r²SCAN run on trigonal SnPb3Al2Zr8MgN4 (space group P3m1) finished: cell volume per atom = 18.8 Å^3/atom
vdW-DF3-opt2 run on orthorhombic Pd2S3 (space group Pmmn) finished: cell volume per atom = 21.1 Å^3/atom
r²SCAN run on Cd3Te2S (space group P3m1) finished: cell volume per atom = 31.8 Å^3/atom
r²SCAN run on monoclinic Hf5N2 (space group C2/c) finished: cell volume per atom = 16.5 Å^3/atom
r²SCAN+U run on HgMn6O13 (space group P-1) finished: cell volume per atom = 11.9 Å^3/atom
r²SCAN run on monoclinic aluminum monophosphide (space group P2/m) finished: cell volume per atom = 20.7 Å^3/atom
r²SCAN run on monoclinic IrBa2O4 (space group C2/c) finished: cell volume per atom = 16.1 Å^3/atom
HSE06 run on monoclinic Ta2Zn2NF11 (space group C2/c) finished: cell volume per atom = 15.7 Å^3/atom